Calculated properties

r2SCAN+rVV10 run on MgAl₂Se₄/HfSSe bilayer (remark: unreliable, as it has next to no gap) finished: interfacial binding energy (E_b) = 12.6 meV/Å², d_int = 3.55 angstrom, potential step due to the interface dipole = -0.0955 eV